monoclinic Cu₂Sn₃GeTe₆ [No. 12] by PET-OMAD-S (machine-learned potential) => frequency of the lowest Γ-point optical mode (negative values denote imaginary frequencies) 37.31 cm-1
Mg4Ag2Au4InGa [P2/m] by PET-OMat-S (machine-learned potential) => frequency of the lowest Γ-point optical mode (negative values denote imaginary frequencies) 32.96 cm-1